Calculated properties

| Formula | System | Method | Remark | ε_vert(0→+1) − E_VBM(a-HfO2) [eV] | Relaxation energy after the vertical transition from charge 0 to +1 [eV] | 1D configuration coordinate offset ΔQ, charge states +1/0 [amu^½ Å] |
|---|---|---|---|---|---|---|
| near-interfacial H_i defect in an a-HfO2/a-Al2O3 stack | within amorphous Al2O3, 4.6 Å off interface 2, attached to 1 O in charge state q = +1, to 2 Al in charge state q = -1 | HSE | one site in one model; a metastable level; this method missed its lab check; includes rebonding | 0.61 | 4.69 | 7.4 |